According to HSE06, the (100) surface of TaFePt2 [I4/mmm] (3.8 Å film) has a density of states within about 0.2 eV of the Fermi level of 0.576 states/eV per atom and a largest spin moment on one atom of 3.292 μB.